Formula	Symmetry	Case	Method	Remark	Result
ruthenium aluminide (RuAl)	Pm-3m	B on Al's site near Al on Ru's site	PBEsol + defect scattering theory	not checked against measurements	residual resistivity per atomic percent in the dilute limit 10.4 μΩ cm per at.%
reaction CoCp(CO)2(g) + 2 SiH3CH3(g) → CoSi2(s) + CpH(g) + 2 CO(g) + 3/2 H2(g) + 2 CH4(g)	-	-	optB88-vdW//rev-vdW-DF2	this method missed its lab check, putting depositions too far uphill	reaction energy (electronic) -0.28 eV; free energy change of the reaction at 200 °C, 1 bar of each gas -2.26 eV; free energy change of the reaction at 300 °C, 1 bar of each gas -2.66 eV; free energy change of the reaction at 400 °C, 1 bar of each gas -3.06 eV
gallium zinc oxide (amorphous, 1 Ga per 5 Zn)	-	Ga atom (with a share of the trapped electrons; neighbours O at 1.88, 1.90 and 1.91 Å; nearest metal Ga at 2.55 Å; 1.47 Å from the defect) at an O vacancy (charge 0; the missing O was bonded to 2 Ga and 1 Zn; nearest metals Ga at 1.5 Å, Ga at 1.5 Å, Zn at 2.1 Å, Zn at 3.0 Å and Zn at 3.4 Å)	r2SCAN ΔSCF	not checked against measurements; a learned potential made the glass	Ga 2p core-level shift (CLS) from the mean Ga binding energy in the pristine film 0.02 eV
V_O+H complex in a-InHfO with In:Hf = 5:1	-	+1 charge state, H–In bond lengths 1.94 Å and 2.01 Å, shortest H···O distance 2.58 Å	r2SCAN	a learned potential made the glass; this method's wavenumbers just missed their lab check	frequency of the highest harmonic H mode 1330 cm^-1; q<sub>Bader</sub>(H) -0.48 e